SCAN predicts that Zr2CN (Pnnm) has a mean density of states in a window of roughly ±0.4 eV centred on EF of 0.306 states/eV per atom. PBE predicts that Ti₅NbC₃N₃ (P3m1) (-2% uniaxial strain along [1-100]) has a mean density of states in a window of roughly ±0.4 eV centred on EF of 0.329 states/eV per atom, a total energy per atom referenced to zero strain of 5.865 meV/atom and an applied uniaxial stress (σ > 0 for tension) of -9.376 GPa. r2SCAN gives Li₂SrTa₂Te₇ (I4/mmm) a mean density of states in a window of roughly ±0.4 eV centred on EF of 0.395 states/eV per atom. PBEsol predicts that Zr₅TiN₆ (Pmmm) has a mean density of states in a window of roughly ±0.4 eV centred on EF of 0.347 states/eV per atom. r2SCAN predicts that Sn₆C₅Ge (Pmm2) has a mean density of states in a window of roughly ±0.4 eV centred on EF of 0.056 states/eV per atom. LDA predicts that CaLaAuSi₃ (Amm2) (-0.75% biaxial strain in the (001) plane) (remark: doubtful) has a mean density of states in a window of roughly ±0.4 eV centred on EF of 0.434 states/eV per atom and a total energy per atom referenced to zero strain of 1.128 meV/atom. revTPSS gives MnFe₂ (C2/m) a mean density of states in a window of roughly ±0.4 eV centred on EF of 0.984 states/eV per atom and a highest spin moment of any atom of 1.750 μB. PBE gives Ni₄GeSi (Pmn2₁) (-1% uniaxial strain along [010]) a mean density of states in a window of roughly ±0.4 eV centred on EF of 0.448 states/eV per atom.